| crystal | symmetry | method | real part of the relative permittivity at 633 nm | imaginary permittivity ε″ at 633 nm |
|---|---|---|---|---|
| tetragonal Ca2Ni3CuAs4 | P-4m2 | r2SCAN | -5.1 | 7.5 |
| Mo3OsBe8 | P3m1 | r2SCAN | 0.57 | 28 |
| cubic AgPd2S4 | Fd-3m | r2SCAN | 8.5 | 17 |
| ScZrSnC | P-3m1 | r2SCAN | 3.0 | 19 |
| tetragonal TaCrIr2 | I4/mmm | r2SCAN | 9.5 | 26 |
| Ba2YHfO6 | Fm-3m | r2SCAN | 2.7 | 0.11 |
| TaPt3 | P21/m | r2SCAN | 14 | 23 |
| hexagonal Y3NiGa3Ge2 | P-62m | r2SCAN | 7.4 | 19 |
| tetragonal Ba2Ag3AlSn4 | P-4m2 | r2SCAN | 4.5 | 15 |
| LuNbOs2 | P4/mmm | r2SCAN | 21 | 30 |
| hexagonal Ti4AuGeC2 | P-6m2 | r2SCAN | 3.9 | 16 |
| cubic ScAgAuZn | F-43m | r2SCAN | -7.2 | 6.8 |
| cubic zirconium trialuminide | - | r2SCAN | -0.04 | 12 |
| hexagonal CeIr5 | P6/mmm | r2SCAN | -17 | 25 |
| monoclinic Hf4NiCuP2 | Pm | r2SCAN | 3.6 | 13 |
| HfTiAuN | Cmcm | r2SCAN | 0.77 | 20 |